Simulation summary

- SiO2 on Si0.75Ge0.25(001) strained to Si, Si dangling bond (backed by two Si and one Ge, a model of the Pb1 centre) near the interface, 1.0 Å into the Si0.75Ge0.25 from interface 1, total charge 0, reaction: Si• + NH3 → Si-NH2 + H: LC-ωPBE (remark: one path at one site in one model; the bonds that change differ from those named; the released atom ends up bonded, not free; not checked against measurements) energy of the initial state with respect to the neutral dangling bond plus free NH$_3$ 0.09 eV, energy of the transition state with respect to the neutral dangling bond plus free NH$_3$ 1.98 eV
- MgZnO2 (Pmc21), interstitial Ni, an ordered alloy: r2SCAN Bader charge of the Ni atom in charge state +2 1.14 e, Bader charge of the Ni atom in charge state +1 0.56 e, Bader charge of the Ni atom in charge state 0 0.19 e
- acid–base equilibrium [Pt(C$_3$H$_4$N$_2$)(H$_2$O)$_3$]²⁺ ⇌ H⁺ + [Pt(C$_3$H$_4$N$_2$)(OH)(H$_2$O)$_2$]⁺ in aqueous medium, ligand, in any protonation state: pyrazole: ωB97M-V/SMD//B3LYP-D4 with 12 explicit outer waters (remark: this method missed its lab check; the method's mean absolute error on like measurements is 1.6 log units) negative base-10 logarithm of the acid dissociation constant at 25 °C 4.7, Δ$_r$G⦵(25 °C) 26.7 kJ mol⁻¹
- Si(100)-(2×1) with two Cl atoms per dimer, one at each end, surface Si atom (bonded to 3 Si, and to N of the adsorbate; 1.9 Å below the adsorbate-free surface's top heavy atom) beside reacted tBuNH2 (bonded to the surface, from which Cl came loose), at a coverage of 0.85/nm²: PBEsol ΔSCF on r2SCAN+rVV10 geometries (remark: other products may be lower) Si 2p3/2 binding energy (referenced to the vacuum level of the adsorbate-free surface, calibrated to one measured line) 106.01 eV, E$_B$(Si 2p3/2) − E$_B$(substrate Si 2p3/2) 1.00 eV
- fluorinated monoclinic HfO2(001), with 7.6 bridging F per nm², Al atom (bonded to 3 Cl, and to O of the surface) of intact adsorbed AlCl3, coverage 0.95 per nm²: r2SCAN+rVV10 (remark: one of several forms of this termination; the surface is metastable, as it has a lower form) d$_{min}$(Al–Cl) 2.09 angstrom, longest Al–Cl bond 2.23 angstrom, adsorbate–substrate bond distance d(Al–O) 1.77 angstrom, z coordinate relative to the highest non-hydrogen atom of the slab without adsorbate 1.6 angstrom
- cristobalite-like germanium diselenide (I$\bar{4}$2d, #122), Te-for-Se substitution (Te$_{\mathrm{Se}}$), atoms exchanged with reservoirs of the pure elements: HSE06 (remark: not checked against measurements) defect formation energy at mid-gap 0.56 eV, thermodynamically stable charge state at E$_F$ = E$_{VBM}$ + E$_g$/2 0.00 e, formation energy at the VBM for charge state +1 0.41 eV, formation energy at the VBM for charge state 0 0.56 eV, formation energy at the VBM for charge state -2 4.90 eV
- a-InGaO (In:Ga = 2:1), In atom (bonded to 6 O; to 5 O without the defect; 2.76 Å from the defect) at interstitial H (charge -1; as a hydroxyl; nearest metals In at 2.6 Å, In at 2.8 Å, In at 2.8 Å, In at 2.8 Å and Ga at 2.8 Å): LAK on r2SCAN geometries (remark: such values missed their lab check, which had only other elements; a learned potential made the glass; metals trap two of the electrons, and in HSE06 such forms are almost never as stable as charge +1; includes a lasting rearrangement of the glass) ¹¹⁵In NMR quadrupolar coupling parameter C_Q 118 MHz
- ordered Mg$_{0.25}$Zn$_{0.75}$Se (P$\bar{4}$3m, #215), Au-for-Zn substitution (Au$_{\mathrm{Zn}}$), atomically ordered alloy, each species in equilibrium with its pure elemental phase: r2SCAN with HSE06 band edges (remark: not checked against measurements) defect formation energy at mid-gap 2.43 eV, thermodynamically stable charge state at E$_F$ = E$_{VBM}$ + E$_g$/2 -1 e
- Ge(111) with one F on each top Ge atom, etch step (*Ge)2GeF2 + Br2(g) → (*Ge)GeBrF2 + *GeBr (Br2 breaking the Ge-Ge back bond; once the site has reacted with 1 F2), lateral cell area of 1.25 nm²: HSE06-D3(BJ)//r2SCAN+rVV10 (remark: not checked against measurements; a ligand bridges two atoms, which the equation doesn't show; an adsorbed atom starts beneath the surface; other bonds change too) reaction energy relative to the separated reactants -0.79 eV
- Ba,Mo co-doped antipolar orthorhombic Pbca HfO$_2$ with 3.12% Ba and 3.12% Mo on the cation sites, unstressed, disorder represented by a single Hf$_{30}$BaMoO$_{64}$ quasirandom cell: HSE06 on r2SCAN+rVV10 geometries (remark: not checked against measurements) theoretical energy band gap (counting any defect levels) 2.62 eV
- Ca- and Ta-codoped o-Hf$_{0.5}$Zr$_{0.5}$O$_2$ (Pca2₁), Ca at 6.25% and Ta at 12.5% of the cation sublattice, stress-free, one SQS (Hf$_{13}$Zr$_{13}$Ta$_4$Ca$_2$O$_{64}$), homogeneous switching, polar layers become spacers and spacers become polar: r2SCAN+rVV10 volume per cation site at the transition state 34.00 Å^3, theoretical energy band gap (at the transition state) 3.87 eV
- molybdenum (Mo) (Im$\bar{3}$m, #229), decohesion at a (100) layer of ruthenium atoms substituting for molybdenum, 1 Ru per 4 primitive in-plane unit cells (planar density 2.52 × 10¹⁴ cm⁻²), electrically neutral cell, fracture plane between layers initially 1.58 Å apart: r2SCAN (remark: this method missed its lab check; r2SCAN probably overstates the clean faces' magnetism) change in relaxed ideal work of fracture per Ru atom (energy at the new surface minus that in the bulk, negative if embrittling) -1.21 eV, change in relaxed work of separation ΔW$_{sep}$/W$_{sep}$,0 relative to the pure crystal -7.2 %